{"formula": "polar o-phase (Pca21) HfO2 (111) film with 5 layers of metal ions and vacuum on both sides", "case": "polar c axis, 1×2 supercell, 1 F⁻ adsorbed on the positive surface and as many O replaced by F on the negative surface per 90 Å² cell", "xc": "r²SCAN+rVV10", "remark": "not checked against measurements", "average Bader charge on the cations of cation plane 1, counting from the surface with positive polarization charge [e]": 2.64, "average Bader charge on the cations of cation plane 2, counting from the surface with positive polarization charge [e]": 2.66, "average Bader charge on the cations of cation plane 3, counting from the surface with positive polarization charge [e]": 2.67, "average Bader charge on the cations of cation plane 4, counting from the surface with positive polarization charge [e]": 2.67, "average Bader charge on the cations of cation plane 5, counting from the surface with positive polarization charge [e]": 2.64}